Simulation summary

Calculations on AgBiZrS4 in Imma with r²SCAN (remark: without LO-TO splitting) yield a highest phonon wavenumber at q = 0 (without LO–TO splitting) of 334 cm^-1.
With r²SCAN+U, we obtain for BiMnSnO6 in Pc (remark: has imaginary modes; without LO-TO splitting) a highest phonon wavenumber at q = 0 (without LO–TO splitting) of 706 cm^-1.
Calculations on Fe5B2 in Cmmm with r²SCAN (remark: without LO-TO splitting) yield a highest phonon wavenumber at q = 0 (without LO–TO splitting) of 831 cm^-1.
Calculations on K2PbNi(NO2)6 in Fm-3 with r²SCAN+U (remark: without LO-TO splitting) yield a highest phonon wavenumber at q = 0 (without LO–TO splitting) of 1398 cm^-1.
Calculations on ZnIn2SnO6 in R3 with r²SCAN (remark: without LO-TO splitting) yield a highest phonon wavenumber at q = 0 (without LO–TO splitting) of 635 cm^-1.
Calculations on DyMoO4F in P21/c with r²SCAN (remark: without LO-TO splitting) yield a highest phonon wavenumber at q = 0 (without LO–TO splitting) of 995 cm^-1.
With r²SCAN+U, we obtain for RbK2GdCr2O8 in C2 (remark: has imaginary modes; without LO-TO splitting) a highest phonon wavenumber at q = 0 (without LO–TO splitting) of 948 cm^-1.
Calculations on K2La(NO3)5·2H2O in Fdd2 with r²SCAN (remark: without LO-TO splitting) yield a highest phonon wavenumber at q = 0 (without LO–TO splitting) of 3597 cm^-1.
Calculations on Ca2Bi2O2Se3 in C2/m with r²SCAN (remark: without LO-TO splitting) yield a highest phonon wavenumber at q = 0 (without LO–TO splitting) of 541 cm^-1.
Calculations on RhO2 in P42/mnm with r²SCAN (remark: without LO-TO splitting) yield a highest phonon wavenumber at q = 0 (without LO–TO splitting) of 723 cm^-1.
With r²SCAN+U, we obtain for NiPtF6 in R-3 (remark: without LO-TO splitting) a highest phonon wavenumber at q = 0 (without LO–TO splitting) of 612 cm^-1.
Calculations on GeIrTe in P21/c with r²SCAN (remark: without LO-TO splitting) yield a highest phonon wavenumber at q = 0 (without LO–TO splitting) of 293 cm^-1.